{"compound": "CaY2Cu6(10-10) surface", "space_group": "P6/mmm, hexagonal", "system": "18.8 Å thin film", "method": "r²SCAN", "surface energy per unit area [J m-2]": 1.4}
{"compound": "ScHf2NiCu2Al3(010) surface", "space_group": "Amm2, orthorhombic", "system": "5.6 Å thin film", "method": "r²SCAN", "surface energy per unit area [J m-2]": 2.3}
{"compound": "ordered Mg0.25Zn0.75Se0.25Te0.75(010) surface", "space_group": "Cm, monoclinic", "system": "8.5 Å thin film", "method": "HSE", "surface energy per unit area [J m-2]": 0.2}
{"compound": "rock-salt SnSe", "space_group": "Fm-3m", "system": "(110) surface, 14.7 Å film", "method": "MACE-MPA-0 (machine-learned potential)", "surface energy per unit area [J m-2]": 0.3}
{"compound": "Pt7Ag6(10-11) surface", "space_group": "R-3m, rhombohedral", "system": "13.5 Å thin film", "method": "GGA-PBEsol", "surface energy per unit area [J m-2]": 1.5}
{"compound": "alpha-TiCu4(100) surface", "system": "5.8 Å thin film", "method": "PET-OMAD-S (machine-learned potential)", "surface energy per unit area [J m-2]": 2.3}
{"compound": "SrBiAs(001) surface", "space_group": "Cmcm, orthorhombic", "system": "4.3 Å thin film", "method": "r2SCAN+D3(BJ)+SOC", "remark": "doubtful: it includes the strain energy of another functional's geometry", "surface energy per unit area [J m-2]": 0.6}
{"compound": "Zr4CN3(11-20) surface", "space_group": "P-3m1, trigonal", "system": "8.0 Å thin film", "method": "r²SCAN", "surface energy per unit area [J m-2]": 2.7}
{"compound": "SrAl", "space_group": "P63/mmc", "system": "(10-10) surface, 11.6 Å film", "method": "PET-MAD-S 1.6 (machine-learned potential)", "surface energy per unit area [J m-2]": 0.9}
{"compound": "LaAgOSe(100) surface", "space_group": "P4/nmm, tetragonal", "system": "8.2 Å thin film", "method": "HISS", "remark": "doubtful: it includes the strain energy of another functional's geometry", "surface energy per unit area [J m-2]": 0.9}
{"compound": "Hf2NiC", "space_group": "Cmcm", "system": "(110) surface, 16.4 Å film", "method": "mBEEF", "remark": "doubtful: it includes the strain energy of another functional's geometry", "surface energy per unit area [J m-2]": 2.5}
{"compound": "YPt2In(010) surface", "space_group": "P21/m, monoclinic", "system": "10.9 Å thin film", "method": "GGA-PBEsol", "surface energy per unit area [J m-2]": 1.5}
{"compound": "ordered Ta0.6Nb0.4W(110) surface", "space_group": "P2/m, monoclinic", "system": "7.1 Å thin film", "method": "r2SCAN+SOC", "remark": "doubtful: it includes the strain energy of another functional's geometry", "surface energy per unit area [J m-2]": 3.4}
{"compound": "Cs4HgP2(11-20) surface", "space_group": "R-3m, rhombohedral", "system": "6.1 Å thin film", "method": "GGA-PBEsol", "surface energy per unit area [J m-2]": 0.2}
{"compound": "ZrMoGe(001) surface", "space_group": "Pnma, orthorhombic", "system": "8.3 Å thin film", "method": "r²SCAN", "surface energy per unit area [J m-2]": 2.3}
{"compound": "Y6In2N", "space_group": "Fm-3m", "system": "(111) surface, 16.6 Å film", "method": "r2SCAN+D3(BJ)-ATM", "surface energy per unit area [J m-2]": 1.2}